Calculated properties

HSE06 on r²SCAN geometries predicts that an O atom (bonded to 4 In; 2.60 Å from the defect) at interstitial H (charge +1; as a hydroxyl; nearest metals Zn at 2.5 Å, In at 2.7 Å, In at 2.8 Å, In at 2.8 Å and In at 3.4 Å) in amorphous phase of In-Ga-Zn-O with 10:1:1 cation stoichiometry (remark: such values missed their lab check; a learned potential made the glass) has a ¹⁷O quadrupole coupling constant (C_Q) of 3.06 MHz.
HSE06 on r²SCAN geometries predicts that an O atom (bonded to 2 In and 1 Zn; 3.42 Å from the defect) at interstitial H (charge -1; as H on metal; nearest metals Zn at 1.7 Å, In at 2.0 Å, In at 2.8 Å, Zn at 3.1 Å and Ga at 3.4 Å) in amorphous phase of In-Ga-Zn-O with 1:1:2 cation stoichiometry (remark: such values missed their lab check; a learned potential made the glass; usually not the lowest form at this charge) has a ¹⁷O quadrupole coupling constant (C_Q) of -2.58 MHz.
HSE06 on r²SCAN geometries predicts that an O atom (bonded to 1 In and 2 Ga at 1.86 to 2.20 Å) in amorphous indium gallium oxide with an atomic In:Ga ratio of 1:1 (quenched, defect-free, sample ID 6) (remark: such values missed their lab check; a learned potential made the glass) has a ¹⁷O quadrupole coupling constant (C_Q) of 4.65 MHz.
DFT (r2SCAN) gives an O atom (bonded to 3 In and 1 Zn at 2.04 to 2.31 Å) in amorphous In-Zn oxide (In:Zn = 5:1) (defect-free, quenched sample 3) (remark: such values missed their lab check; a learned potential made the glass) a ¹⁷O quadrupole coupling constant (C_Q) of -1.86 MHz and an EFG asymmetry parameter η of 0.84.
HSE06 on r²SCAN geometries predicts that an O atom (bonded to 2 In and 1 Ga at 1.83 to 2.35 Å) in amorphous In-Ga-Zn oxide (In:Ga:Zn = 3:1:1) (defect-free, quenched sample 7) (remark: such values missed their lab check; a learned potential made the glass) has a ¹⁷O quadrupole coupling constant (C_Q) of 5.93 MHz.
HSE06 on r²SCAN geometries predicts that an O atom (bonded to 3 Ga at 1.84 to 1.99 Å) (the lower in coupling of 2 such) in amorphous Ga-Zn oxide (Ga:Zn = 5:1) (defect-free, quenched sample 5) (remark: such values missed their lab check; a learned potential made the glass) has a ¹⁷O quadrupole coupling constant (C_Q) of 3.95 MHz.
DFT (r2SCAN) gives an O atom (bonded to 2 In and 2 Ga at 1.86 to 2.32 Å) in amorphous indium gallium oxide with an atomic In:Ga ratio of 1:2 (quenched, defect-free, sample ID 5) (remark: such values missed their lab check; a learned potential made the glass) a ¹⁷O quadrupole coupling constant (C_Q) of 2.07 MHz and an EFG asymmetry parameter η of 0.30.
DFT (r2SCAN) gives an O atom (bonded to 1 In, 1 Ga and 2 Zn at 1.94 to 2.14 Å) in amorphous phase of In-Ga-Zn-O with 2:1:3 cation stoichiometry (quenched, defect-free, sample ID 6) (remark: such values missed their lab check; a learned potential made the glass; the sign means little, as η is near 1) a ¹⁷O quadrupole coupling constant (C_Q) of 3.99 MHz and an EFG asymmetry parameter η of 0.92.
DFT (r2SCAN) gives an O atom (bonded to 2 In and 2 Zn; 2.94 Å from the defect) at interstitial H (charge -1; as H on metal; nearest metals Zn at 1.6 Å, In at 2.6 Å, Zn at 2.7 Å, Ga at 3.1 Å and Zn at 3.1 Å) in amorphous phase of In-Ga-Zn-O with 5:1:6 cation stoichiometry (remark: such values missed their lab check; a learned potential made the glass; usually not the lowest form at this charge; includes a lasting rearrangement of the glass) a ¹⁷O quadrupole coupling constant (C_Q) of 2.81 MHz and an EFG asymmetry parameter η of 0.47.
DFT (r2SCAN) gives an O atom (bonded to 1 In and 2 Ga; 2.49 Å from the defect) at an O vacancy holding one H (charge -1; as H on metal; the missing O was bonded to 1 In and 2 Ga; nearest metals Ga at 1.4 Å, Ga at 1.6 Å, In at 2.4 Å, Ga at 2.8 Å and Ga at 3.4 Å) in amorphous indium gallium oxide with an atomic In:Ga ratio of 1:5 (remark: such values missed their lab check; a learned potential made the glass; metals trap two of the electrons, and in HSE06 such forms are almost never as stable as charge +1) a ¹⁷O quadrupole coupling constant (C_Q) of -5.16 MHz and an EFG asymmetry parameter η of 0.62.
HSE06 on r²SCAN geometries gives an O atom (bonded to 3 In and 1 Zn; 3.88 Å from the defect) at an O vacancy holding one H (charge +1; as H on metal; the missing O was bonded to 2 In and 1 Ga; nearest metals Ga at 1.8 Å, In at 2.2 Å, In at 2.3 Å, In at 3.6 Å and Ga at 3.7 Å) in amorphous In-Ga-Zn oxide (In:Ga:Zn = 3:2:1) (remark: such values missed their lab check; a learned potential made the glass) a ¹⁷O quadrupole coupling constant (C_Q) of 3.93 MHz.
DFT (r2SCAN) predicts that an O atom (bonded to 1 In and 2 Ga at 1.81 to 2.20 Å) in amorphous phase of In-Ga-Zn-O with 2:1:1 cation stoichiometry (quenched, defect-free, sample ID 8) (remark: such values missed their lab check; a learned potential made the glass) has a ¹⁷O quadrupole coupling constant (C_Q) of -4.62 MHz and an EFG asymmetry parameter η of 0.41.
HSE06 on r²SCAN geometries gives an O atom (bonded to 3 Ga; 3.65 Å from the defect) at an O vacancy holding one H (charge -1; as H on metal; the missing O was bonded to 3 Ga; nearest metals Ga at 1.6 Å, Ga at 1.9 Å, Ga at 2.1 Å, Ga at 3.2 Å and Ga at 3.4 Å) in amorphous-phase Ga2O3 (remark: such values missed their lab check; a learned potential made the glass; metals trap two of the electrons) a ¹⁷O quadrupole coupling constant (C_Q) of 5.69 MHz.
LAK on r²SCAN geometries gives an O atom (bonded to 1 Ga and 2 Zn; 3.61 Å from the defect) at interstitial H (charge -1; as a hydroxyl; nearest metals Zn at 2.4 Å, Ga at 2.4 Å, Ga at 2.6 Å, Ga at 2.8 Å and Zn at 3.1 Å) in amorphous phase of In-Ga-Zn-O with 1:3:6 cation stoichiometry (remark: such values missed their lab check; a learned potential made the glass; metals trap two of the electrons, and in HSE06 such forms are almost never as stable as charge +1) a ¹⁷O quadrupole coupling constant (C_Q) of 3.92 MHz.
DFT (r2SCAN) predicts that an O atom (bonded to 1 Ga and 3 Zn; 3.19 Å from the defect) at an O vacancy (charge 0; the missing O was bonded to 4 Zn; nearest metals Zn at 1.7 Å, Zn at 1.8 Å, Zn at 2.0 Å, Zn at 3.1 Å and Zn at 3.3 Å) in amorphous Ga-Zn oxide (Ga:Zn = 1:2) (remark: such values missed their lab check; a learned potential made the glass) has a ¹⁷O quadrupole coupling constant (C_Q) of -2.92 MHz and an EFG asymmetry parameter η of 0.40.
LAK on r²SCAN geometries predicts that an O atom (bonded to 2 Ga and 2 Zn; to 2 Ga and 1 Zn without the defect; 2.26 Å from the defect) at an O vacancy with one H 3.0 Å away (charge -1; as H on metal; the missing O was bonded to 2 Ga and 1 Zn; the metals nearest to the vacant site are Zn at 1.8 Å, In at 2.0 Å, In at 2.5 Å, Ga at 3.3 Å and Ga at 3.5 Å) in amorphous phase of In-Ga-Zn-O with 2:3:1 cation stoichiometry (remark: such values missed their lab check; a learned potential made the glass; metals trap two of the electrons, and in HSE06 such forms are almost never as stable as charge +1; includes a lasting rearrangement of the glass) has a ¹⁷O quadrupole coupling constant (C_Q) of -1.23 MHz.